DFT (PBE) run on W2MnB2 (P4/mbm) finished: magnetization M = 0.00 μB/atom
r²SCAN+rVV10 run on RhY₃Te₄ (Amm2) finished: magnetization M = 0.00 μB/atom